First-principles data

| Formula | System | Theory | Remark | Lower bound on the uptake rate on Cu(111) relative to that on SiOCH at 550 °C, as log10 | Upper limit of log10 of the uptake rate on Cu(111) over that on SiOCH at 550 °C |
|---|---|---|---|---|---|
| adsorbate-free Cu(111) against model SiOCH (methylated a-SiO2, 2.8 Si-bound CH3 and 1.4 OH per square nanometre) | initial uptake of Si2Cl6 after the inhibitor (dimethylamino)trimethylsilane (100 Pa; a layer with a one-molecule gap in each cell wherever it stays, which leaves SiOCH with none), 10 Pa precursor partial pressure | transition-state theory on rev-vdW-DF2//r²SCAN+rVV10 (no better than guessing on published processes) | this method missed its lab check on sticking probabilities; first steps on ideal surfaces, not a film's selectivity; one patch of a glass that a learned potential made; the limits are for a further step that takes 1 s or no time; the slab may have a lower form; this approach missed its lab check on selectivity; uptake on Cu(111) may be too low | 0.0 | 1.9 |